DFT results

At the DFT (r2SCAN) level, potassium metatantalate (Pm-3m) ((110) biaxial strain, ε = +0.5%) (remark: doubtful) shows a mh* (harmonic average over directions) of 1.480 mₑ. According to DFT (PBEsol), Ti2NiPt (Pmm2) (pressure: 2 GPa) has a cell volume per atom of 14.1 Å^3/atom.